DFT results

r2SCAN+rVV10 predicts that a bilayer of GaSe-type GaInS2 (S-Ga-In-S from the bottom) on HfSe2 in AbC CbbC stacking (sites lettered from the bottom, anions in capitals, strained to a common lattice) (remark: not checked against measurements) has an energy relative to AbC AccA stacking of 74.89 meV per unit cell, a spacing of the atomic planes bounding the van der Waals gap of 3.772 Å and an electrostatic potential offset between vacuum plateaus (top minus bottom) of -273.4 mV.